Simulation summary

Ag5Au4 intermetallic [I4/mmm, no. 139]
functional: r2SCAN meta-GGA
bulk modulus: 125 GPa

Zn16Si7CO40 [Cm, no. 8]
functional: r2SCAN meta-GGA
bulk modulus: 104 GPa

MgSnN2 (magnesium tin nitride) [Pna2_1, no. 33], (010) facet
functional: r2SCAN+rVV10
surface energy: 1.94 J/m2

YFe5Al7 [Imm2]
functional: r2SCAN meta-GGA
net magnetic moment: 0.81 μB/atom
experiment: YFe5Al7 (I4/mmm): saturation moment per atom 0.446 μB (iron magnetization per formula unit)

AgBi3 intermetallic [Imm2, no. 44]
functional: r2SCAN+rVV10
density: 10.61 g/cm³
energy above competing phases: 164 meV/atom
cohesive energy: 2.54 eV/atom
states at Fermi level: 0.43 per eV per atom

ordered MoSe0.5S1.5 [P2_1/m, no. 11]
functional: r2SCAN+rVV10
bulk modulus: 55 GPa

nickel titanium silicide (Ni2TiSi) [P6_3/mmc, no. 194], (10-16) facet, spin-paired calculation
functional: r2SCAN meta-GGA
work function: 3.97 eV

CsCl-type IrAl(110) surface
functional: r2SCAN meta-GGA
work function: 5.11 eV